With PBEsol on HSE06 geometries, we obtain for an Ag substitutional on Zr (AgZr) in monoclinic ZrO2 (charge -2, spin 1/2, about C1 symmetry, nucleus: Ag with 4 O at 2.07 to 2.21 Å, part of the defect and with the most spin) (remark: transition-metal guests' couplings missed their lab check; the orbital term is left out, and may be large) a Fermi contact term a for ¹⁰⁷Ag of 63.6 MHz and a b(¹⁰⁷Ag) (A∥ = a + 2b) of 30.1 MHz.